Formula  Space group  Case  Theory  Remark  Result
Co1 Cr1 F6  R-3, No. 148  -  r2SCAN+rVV10  doubtful: the run may have ended in a false, metastable or unconverged electronic or spin state  electronic DOS in a window of about ±0.2 eV centered on the Fermi energy 0.631 states/eV per atom; spin polarization near the Fermi level -100 %
calcium zirconium oxide (CaZrO3)  Amm2, No. 38  same cell size and shape as PbZrO3  hybrid DFT (HSE06)  -  calculated band gap 5.08 eV
orthorhombic NiGe  Pnma  -1.5% uniaxial strain along [001]  PET-OMAD-S (machine-learned potential)  -  elastic strain energy 1.015 meV per atom; uniaxial tensile stress (negative in compression) -1.603 GPa
Ni1 V1  Pm-3m, No. 221  -  r2SCAN+rVV10  -  electronic DOS in a window of about ±0.2 eV centered on the Fermi energy 1.130 states/eV per atom; average Fermi velocity 3.174 10⁵ m/s; spin polarization near the Fermi level 11.15 %; maximum local spin moment 1.617 μ_B
Hf2ZrMoO8  P-42m  -  DFT (PBEsol)  doubtful  m_h* (harmonic average over directions) 1.340 mₑ
Hg1 Se3 Te1 Zn3  Imm2, No. 44  -  PET-OMAD-S (machine-learned potential)  -  average volume per atom 25.2 Å³ per atom
NdCu2GeP  I4mm  -  HSEsol  -  calculated band gap 0.00 eV
LaBiO4  C2/c  -0.5% uniaxial strain along [010]  MACE-MPA-0 (machine-learned potential)  -  average volume per atom 15.2 Å³ per atom